Computed values

Li2BaSnO4 (I-42m) was studied in DD-r2SCANH, where its calculated direct gap Eg,dir equals 5.771 eV.